Calculated properties

CoCuSn2 (Pnnm) by RPBE -> atomic volume 18.5 Å³/atom
CuAu-ordered AlGaN2 (P-4m2), -3% strain applied along the [001] axis by revTPSS -> energy difference ΔE with respect to the unstrained lattice 4.796 meV per atom, σ_uniaxial (tensile > 0) -4.337 GPa